First-principles data

## InZnY (space group C2/m)
GGA-PBEsol results
Y-site bond length averaged over the 16 nearest neighbours: 3.393 Å